crystal & system & theory & mean Mg charge state from Bader partitioning, positive for electron loss [e] & mean Hf charge state from Bader partitioning, positive for electron loss [e] & mean Zr charge state from Bader partitioning, positive for electron loss [e] & mean O charge state from Bader partitioning, positive for electron loss [e] \\
\hline
antipolar o-Hf0.5Zr0.5O2 (Pbca) with 3.12% Mg cation substitution compensated by 1.56% vacancies on the O sublattice & lattice-matched to the polar phase's (001) plane under 0% biaxial strain, own minimum-energy orientation, cation disorder from a single Zr16Hf15MgO63 SQS & r2SCAN+rVV10 & 1.77 & 2.73 & 2.69 & -1.36 \\